Compound	Symmetry	experimental value	Theory	Remark	Energy of formation [eV/atom]
MgAl2S4	Fd-3m	-	DFT (PBE)	-	-1.20
ZrWN2O2	Pc	-	LAK	doubtful: it includes the strain energy of another functional's geometry	-1.91
chalcopyrite AgGaS2	I-42d	formation enthalpy -302.8 kJ/mol (298 K, EMF)	DFT (PBE)	doubtful: it includes the strain energy of another functional's geometry	-0.53
Hf2Ti2NbC5	Imm2	-	r2SCAN+rVV10	doubtful: it includes the strain energy of another functional's geometry	-1.00
Ge3C	R3m	-	PET-OMat-S (machine-learned potential)	-	0.55
Mg2ZnO3	P21/m	-	DFT (PBEsol)	-	-2.30
RhIrO4	Cmmm	-	revPBE	doubtful: it includes the strain energy of another functional's geometry	-0.66
In3GaSe3S	Pm	-	PET-OMat-S+D3(BJ) (machine-learned potential)	-	-0.52